r2SCAN gives Li6O6RbTa (#166) a bulk over shear modulus of 1.61, a longitudinal sound speed of 6.28 km/s, a transverse sound speed of 3.66 km/s, a mean sound speed of 4.06 km/s, a Debye temperature of 559 K and a minimum lattice thermal conductivity of 1.6 W/(m K).
r2SCAN predicts that Ni6AuZnN2 (Fm-3m) (remark: metallic, and in good metals electrons carry most of the heat) has a bulk over shear modulus of 3.43, a longitudinal sound speed of 5.57 km/s, a transverse sound speed of 2.55 km/s, a mean sound speed of 2.87 km/s, a Debye temperature of 389 K and a minimum lattice thermal conductivity of 1.2 W/(m K).
r2SCAN gives Ba2Rh5Si4 (#69) (remark: metallic, and in good metals electrons carry most of the heat) a bulk over shear modulus of 2.42, a longitudinal sound speed of 5.01 km/s, a transverse sound speed of 2.59 km/s, a mean sound speed of 2.89 km/s, a Debye temperature of 324 K and a minimum lattice thermal conductivity of 0.80 W/(m K).
r2SCAN gives CuIn2Pd4Sr (#166) (remark: metallic, and in good metals electrons carry most of the heat) a bulk over shear modulus of 5.52, a longitudinal sound speed of 3.33 km/s, a transverse sound speed of 1.27 km/s, a mean sound speed of 1.44 km/s, a Debye temperature of 160 K and a minimum lattice thermal conductivity of 0.45 W/(m K).
r2SCAN gives CaHg3 (#194) (remark: metallic, and in good metals electrons carry most of the heat) a bulk over shear modulus of 4.74, a longitudinal sound speed of 2.28 km/s, a transverse sound speed of 0.92 km/s, a mean sound speed of 1.05 km/s, a Debye temperature of 107 K and a minimum lattice thermal conductivity of 0.27 W/(m K).
r2SCAN predicts that Hf2ZrFe9 (R-3m) (remark: metallic, and in good metals electrons carry most of the heat) has a bulk over shear modulus of 1.73, a longitudinal sound speed of 5.50 km/s, a transverse sound speed of 3.14 km/s, a mean sound speed of 3.49 km/s, a Debye temperature of 431 K and a minimum lattice thermal conductivity of 1.1 W/(m K).
r²SCAN+rVV10 gives Ba2PdP2 (C2/m) (remark: metallic, and in good metals electrons carry most of the heat) a bulk over shear modulus of 1.97, a longitudinal sound speed of 4.19 km/s, a transverse sound speed of 2.31 km/s, a mean sound speed of 2.57 km/s, a Debye temperature of 257 K and a minimum lattice thermal conductivity of 0.55 W/(m K).
r2SCAN gives ordered Sr0.75Ca0.25Sn3 (#123) (remark: metallic, and in good metals electrons carry most of the heat) a bulk over shear modulus of 1.72, a longitudinal sound speed of 3.58 km/s, a transverse sound speed of 2.05 km/s, a mean sound speed of 2.27 km/s, a Debye temperature of 223 K and a minimum lattice thermal conductivity of 0.46 W/(m K).
r²SCAN+U gives Co3F5O (#2) a bulk over shear modulus of 2.88, a longitudinal sound speed of 6.21 km/s, a transverse sound speed of 3.02 km/s, a mean sound speed of 3.40 km/s, a Debye temperature of 452 K and a minimum lattice thermal conductivity of 1.4 W/(m K).
r2SCAN predicts that Al12PdSc3 (#123) (remark: metallic, and in good metals electrons carry most of the heat) has a bulk over shear modulus of 1.37, a longitudinal sound speed of 7.45 km/s, a transverse sound speed of 4.53 km/s, a mean sound speed of 5.00 km/s, a Debye temperature of 584 K and a minimum lattice thermal conductivity of 1.4 W/(m K).
r2SCAN predicts that SrReH9 (P63/mmc) has a bulk over shear modulus of 1.88, a longitudinal sound speed of 3.77 km/s, a transverse sound speed of 2.10 km/s, a mean sound speed of 2.34 km/s, a Debye temperature of 334 K and a minimum lattice thermal conductivity of 1.0 W/(m K).
r²SCAN+rVV10 gives C16H6O8Pb2 (#12) a bulk over shear modulus of 2.44, a longitudinal sound speed of 3.84 km/s, a transverse sound speed of 1.98 km/s, a mean sound speed of 2.21 km/s, a Debye temperature of 298 K and a minimum lattice thermal conductivity of 0.88 W/(m K).
r2SCAN predicts that BiInIr2Nb2 (#122) has a bulk over shear modulus of 2.69, a longitudinal sound speed of 4.61 km/s, a transverse sound speed of 2.30 km/s, a mean sound speed of 2.58 km/s, a Debye temperature of 281 K and a minimum lattice thermal conductivity of 0.69 W/(m K).
r2SCAN predicts that S2Sc5Se5 (#12) (remark: metallic, and in good metals electrons carry most of the heat) has a bulk over shear modulus of 1.92, a longitudinal sound speed of 5.52 km/s, a transverse sound speed of 3.06 km/s, a mean sound speed of 3.41 km/s, a Debye temperature of 366 K and a minimum lattice thermal conductivity of 0.84 W/(m K).
r²SCAN+rVV10 predicts that HNRa2 (#164) has a bulk over shear modulus of 1.74, a longitudinal sound speed of 2.69 km/s, a transverse sound speed of 1.53 km/s, a mean sound speed of 1.70 km/s, a Debye temperature of 174 K and a minimum lattice thermal conductivity of 0.38 W/(m K).
r²SCAN+rVV10 gives C16H24Br2O8 (P-1) a bulk over shear modulus of 2.53, a longitudinal sound speed of 3.46 km/s, a transverse sound speed of 1.76 km/s, a mean sound speed of 1.97 km/s, a Debye temperature of 278 K and a minimum lattice thermal conductivity of 0.87 W/(m K).
r2SCAN predicts that CaAg5Al7 (Imm2) (remark: metallic, and in good metals electrons carry most of the heat) has a bulk over shear modulus of 1.74, a longitudinal sound speed of 5.40 km/s, a transverse sound speed of 3.08 km/s, a mean sound speed of 3.42 km/s, a Debye temperature of 391 K and a minimum lattice thermal conductivity of 0.95 W/(m K).
r2SCAN predicts that LaS6Y5 (#12) (remark: metallic, and in good metals electrons carry most of the heat) has a bulk over shear modulus of 2.12, a longitudinal sound speed of 5.66 km/s, a transverse sound speed of 3.04 km/s, a mean sound speed of 3.40 km/s, a Debye temperature of 362 K and a minimum lattice thermal conductivity of 0.84 W/(m K).
r2SCAN predicts that cubic O8Ti3Zn2 has a bulk over shear modulus of 2.53, a longitudinal sound speed of 6.86 km/s, a transverse sound speed of 3.49 km/s, a mean sound speed of 3.91 km/s, a Debye temperature of 519 K and a minimum lattice thermal conductivity of 1.5 W/(m K).
r²SCAN+rVV10 gives GaSbTe2Y4 (#10) (remark: metallic, and in good metals electrons carry most of the heat) a bulk over shear modulus of 1.73, a longitudinal sound speed of 4.33 km/s, a transverse sound speed of 2.47 km/s, a mean sound speed of 2.75 km/s, a Debye temperature of 268 K and a minimum lattice thermal conductivity of 0.55 W/(m K).
r2SCAN gives Ga2Nb (#62) (remark: metallic, and in good metals electrons carry most of the heat) a bulk over shear modulus of 1.61, a longitudinal sound speed of 5.71 km/s, a transverse sound speed of 3.33 km/s, a mean sound speed of 3.69 km/s, a Debye temperature of 436 K and a minimum lattice thermal conductivity of 1.1 W/(m K).
r2SCAN predicts that Ti4PS5 (C2/m) (remark: metallic, and in good metals electrons carry most of the heat) has a bulk over shear modulus of 1.45, a longitudinal sound speed of 6.61 km/s, a transverse sound speed of 3.96 km/s, a mean sound speed of 4.38 km/s, a Debye temperature of 499 K and a minimum lattice thermal conductivity of 1.2 W/(m K).
r²SCAN+rVV10 gives Ba4CuPt2Zn (#187) (remark: metallic, and in good metals electrons carry most of the heat) a bulk over shear modulus of 3.27, a longitudinal sound speed of 2.28 km/s, a transverse sound speed of 1.06 km/s, a mean sound speed of 1.20 km/s, a Debye temperature of 107 K and a minimum lattice thermal conductivity of 0.22 W/(m K).
r²SCAN+rVV10 predicts that C14H14O2 (#2) has a bulk over shear modulus of 3.09, a longitudinal sound speed of 3.50 km/s, a transverse sound speed of 1.67 km/s, a mean sound speed of 1.87 km/s, a Debye temperature of 273 K and a minimum lattice thermal conductivity of 0.91 W/(m K).